Computed values

When HfF4 adsorbed on the clean Ru(0001) surface (non-dissociative adsorption, θ = 0.99 nm⁻²) is calculated with r2SCAN+rVV10, the net Bader charge on the adsorbate is -0.41 e and the work function change on adsorption is 0.34 eV.

We ran r2SCAN+rVV10 on HfCl4 adsorbed on fluorinated monoclinic ZrO2(-111), with 18.0 F per nm² (coverage 0.75 per nm², intact) (remark: the surface is metastable, as it has a lower form; a bond of the surface opens) and found that its net Bader charge on the adsorbate is 0.13 e and its vacuum level shift on adsorption is 0.57 eV.

When Al(EtCp)Cl adsorbed on Al-terminated RuAl(100) is calculated with rev-vdW-DF2, the net Bader charge on the adsorbate is 0.12 e, the work function change on adsorption (one adsorbate per 1.07 nm²) is -0.11 eV and the highest harmonic wavenumber of the adsorbate is 3131 cm-1.

We ran rev-vdW-DF2 on CH2CNCH on the Al/Ir-terminated (110) surface of IrAl and found that its net Bader charge on the adsorbate is -0.70 e, its work function change on adsorption (one adsorbate per 1.02 nm²) is -0.35 eV and its highest harmonic wavenumber of the adsorbate is 3033 cm-1.

We ran r2SCAN+rVV10 on Ti(OMe)4 adsorbed on β-Si3N4(0001) with 6.0 NH2 and 6.0 NH per nm² (non-dissociative adsorption, θ = 0.67 nm⁻²) and found that its net Bader charge on the adsorbate is -0.09 e and its vacuum level shift on adsorption is 0.25 eV.

We ran r2SCAN+rVV10 on AlMe2Cl adsorbed on GaN(10-10), with one OH on each top Ga and one H on each top N (non-dissociative adsorption, θ = 1.01 nm⁻²) and found that its net Bader charge on the adsorbate is 0.03 e and its vacuum level shift on adsorption is 0.61 eV.

We ran r2SCAN+rVV10 on RuCp2 adsorbed on aminated monoclinic HfO2(001), with 3.8 bridging NH2 and 3.8 bridging OH per nm² (non-dissociative adsorption, θ = 0.95 nm⁻²) (remark: the surface is metastable, as it has a lower form) and found that its net Bader charge on the adsorbate is 0.00 e and its vacuum level shift on adsorption is -0.17 eV.

When CCHCHCHC on the Al/Ni-terminated (110) surface of NiAl is calculated with rev-vdW-DF2, the net Bader charge on the adsorbate is -1.92 e, the work function change on adsorption (one adsorbate per 0.94 nm²) is -0.54 eV and the highest harmonic wavenumber of the adsorbate is 3075 cm-1.

We ran r2SCAN+rVV10 on 2,4-pentanedione (enol tautomer) on bare Al(111) (non-dissociative adsorption, θ = 0.91 nm⁻²) (remark: some Bader basins are ill defined) and found that its net Bader charge on the adsorbate is -1.68 e.

We ran rev-vdW-DF2 on CH3N(C)CH adsorbed on Co(0001) and found that its net Bader charge on the adsorbate is -0.73 e, its work function change on adsorption (one adsorbate per 0.85 nm²) is -1.04 eV and its highest harmonic wavenumber of the adsorbate is 3049 cm-1.

We ran rev-vdW-DF2 on CF3C(O)2CHC(O)CF2O/Cu(111) and found that its net Bader charge on the adsorbate is -2.29 e, its work function change on adsorption (one adsorbate per 1.41 nm²) is 0.90 eV and its highest harmonic wavenumber of the adsorbate is 3079 cm-1.

We ran r2SCAN+rVV10 on BCl3 adsorbed on the fluorinated wurtzite ZnO(10-10) surface with a surface F density of 11.9 nm⁻² (non-dissociative adsorption, θ = 0.75 nm⁻²) (remark: the surface is metastable, as it has a lower form; at best metastable, as a reacted form is lower in r2SCAN+rVV10; a bond of the surface opens) and found that its net Bader charge on the adsorbate is 0.21 e and its vacuum level shift on adsorption is 0.12 eV.

When SiH2(NHtBu)2 adsorbed on bare Si(100), with buckled dimers (p(2×2)) (non-dissociative adsorption, θ = 0.42 nm⁻²) is calculated with r2SCAN+rVV10 (remark: at best metastable, as a reacted form is lower in r2SCAN+rVV10), the net Bader charge on the adsorbate is -0.09 e and the vacuum level shift on adsorption is -0.80 eV.

When HfCp(NMe2)3 adsorbed on bare C54-TiSi2(001) (non-dissociative adsorption, θ = 0.64 nm⁻²) is calculated with r2SCAN+rVV10 (remark: partly dissociated, with a bond stretched by over 18%; the thin slab distorts; the surface is metastable, as it has a lower form), the net Bader charge on the adsorbate is -0.37 e and the work function change on adsorption is -0.46 eV.

We ran r2SCAN+rVV10 on atomic Br adsorbed on Si0.5Ge0.5(100)-(2×1), with one H on each dimer atom (at an adsorbate coverage of 0.82 per square nanometre) (remark: one random arrangement of the alloy; a bond of the surface opens) and found that its net Bader charge on the adsorbate is -0.71 e, its vacuum level shift on adsorption is 0.16 eV and its magnitude of the adsorbate's Hirshfeld spin moment is 0.01 μB.

We ran r2SCAN+rVV10 on MoCl5 on the bare (010) surface of orthorhombic NiSi (Pnma, b the shortest lattice parameter) (non-dissociative adsorption, θ = 0.89 nm⁻²) (remark: partly dissociated, with a bond stretched by over 18%; the thin slab distorts; the surface is metastable, as it has a lower form; at best metastable, as a reacted form is lower in r2SCAN+rVV10) and found that its net Bader charge on the adsorbate is -1.59 e, its work function change on adsorption is 0.69 eV and its magnitude of the adsorbate's Hirshfeld spin moment is 1.94 μB.

We ran rev-vdW-DF2 on Ta(NH)Cl4 adsorbed on N-terminated ε-TaN(10-11) (remark: a bond is so stretched that an adsorbate may be little more than its pieces; some starts fell apart, so it may be short-lived) and found that its net Bader charge on the adsorbate is -1.36 e, its work function change on adsorption (one adsorbate per 1.12 nm²) is 0.78 eV and its highest harmonic wavenumber of the adsorbate is 3338 cm-1.

We ran r2SCAN+rVV10 on Me2AlCl on H-terminated Ge(110) (one H per top-layer Ge atom) (non-dissociative adsorption, θ = 0.74 nm⁻²) and found that its net Bader charge on the adsorbate is -0.01 e and its vacuum level shift on adsorption is 0.39 eV.

We ran rev-vdW-DF2 on surface-bound CH2NC(CH2)N on silicon-terminated NiSi2(111) and found that its net Bader charge on the adsorbate is -2.28 e, its work function change on adsorption (one adsorbate per 1.15 nm²) is 0.11 eV and its highest harmonic wavenumber of the adsorbate is 3042 cm-1.

We ran r2SCAN+rVV10 on Ti(OiPr)4 adsorbed on bare rutile SnO2(110) (non-dissociative adsorption, θ = 0.58 nm⁻²) and found that its net Bader charge on the adsorbate is 0.21 e and its vacuum level shift on adsorption is -1.64 eV.

When CH3N(C)CH2CH on the Al/Co-terminated (110) surface of CoAl is calculated with rev-vdW-DF2 (remark: the program warned about an electronic state), the net Bader charge on the adsorbate is -1.27 e, the work function change on adsorption (one adsorbate per 0.91 nm²) is -1.32 eV and the highest harmonic wavenumber of the adsorbate is 3045 cm-1.

We ran r2SCAN+rVV10 on atomic H adsorbed on diamond(111), with one H on each top C atom (at an adsorbate coverage of 1.14 per square nanometre) and found that its net Bader charge on the adsorbate is -0.07 e, its vacuum level shift on adsorption is 0.26 eV and its magnitude of the adsorbate's Hirshfeld spin moment is 0.73 μB.

When SiBr2N(CH3)2 on Si-terminated tetragonal MoSi2(112) is calculated with rev-vdW-DF2, the net Bader charge on the adsorbate is -0.50 e, the work function change on adsorption (one adsorbate per 1.24 nm²) is -0.45 eV and the highest harmonic wavenumber of the adsorbate is 3050 cm-1.

When WCl5 on clean TiN(100) (non-dissociative adsorption, θ = 0.86 nm⁻²) is calculated with r2SCAN+rVV10, the net Bader charge on the adsorbate is -1.29 e, the work function change on adsorption is 2.15 eV and the magnitude of the adsorbate's Hirshfeld spin moment is 1.33 μB.